DFT results

* alpha-lead dioxide: PBE0 (remark: doubtful) computed largest energy gap near the Fermi level 0.884 eV, computed E_LUMO − E_HOMO 0.884 eV [experiment: PbO2 (β, P42/mnm): optical gap 1.7 eV]